Computed values

Within r2SCAN+U, Sr3LaMn2W2O12 (P2_1, no. 4) is found to have a VB1–VB2 splitting in the spin channel of the VBM of 0.68 eV. AgBi2F8 (C2/m, no. 12) was studied in DFT-r2SCAN, where its VB1–VB2 splitting in the spin channel of the VBM equals 0.05 eV. Cs2SnVBr6 (Fm-3m, no. 225) was studied in r2SCAN+U+rVV10, where its VB1–VB2 splitting in the spin channel of the VBM equals 0.00 eV. CeY3(BO3)4 (R32, no. 155) was studied in r2SCAN+U, where its VB1–VB2 splitting in the spin channel of the VBM equals 1.70 eV and its depth of the opposite-spin valence-band top below the VBM equals 1.70 eV. RbTlNiBr4 (P2_1/m, no. 11) was studied in r2SCAN+U+rVV10, where its VB1–VB2 splitting in the spin channel of the VBM equals 0.00 eV. Within DFT-r2SCAN, Eu2CuO4 (I4/mmm, no. 139) is found to have a VB1–VB2 splitting in the spin channel of the VBM of 0.00 eV. Fe2Sn(PO4)3 (R-3c) was studied in r2SCAN+U, where its VB1–VB2 splitting in the spin channel of the VBM equals 1.75 eV. MgMnO2 (Fd-3m, no. 227) was studied in r2SCAN+U, where its VB1–VB2 splitting in the spin channel of the VBM equals 0.00 eV.